First-principles data

| Compound | System | Method | Remark | Result |
|---|---|---|---|---|
| a-Si₃N₄ slab terminated by NH₂ (4.3 nm⁻²) and NH (4.3 nm⁻²) | reaction [C2H3O2]* + Mo(NtBu)2(NMe2)2 → NMe2* + [C2H3O2]Mo(NtBu)2(NMe2) (Mo(NtBu)2(NMe2)2 = bis(tert-butylimido)bis(dimethylamido)molybdenum) at a full inhibitor layer of acetic acid (bound by AcOH + NH2* → C2H3O2* + NH3; 4.3 per nm²), less one molecule per cell,, 1.16 nm² cell | r2SCAN+rVV10 | an unconfirmed saddle; one patch of a glass that a learned potential made; the slab has a lower form | QTAIM charge of the reacting Si atom at the transition state 3.15 e; QTAIM charge of the reacting O atom at the transition state -1.45 e; QTAIM charge of the reacting Mo atom at the transition state 2.25 e; QTAIM charge of the reacting N atom at the transition state -1.21 e |
| CCN_ad → C2_ad + N_ad on PtSi (011) (Si-terminated, axes b < a < c) | - | harmonic transition-state theory on rev-vdW-DF2 | this method missed its lab check on barriers; the surface itself rearranges | log10(k1/s⁻¹), forward step, T = 200 °C -19.6; log10(k1/s⁻¹), forward step, T = 300 °C -13.9; log10(k1/s⁻¹), forward step, T = 400 °C -9.8; common logarithm of the rate constant of the back reaction in s⁻¹ per site, at 300 °C and unit coverages 2.2 |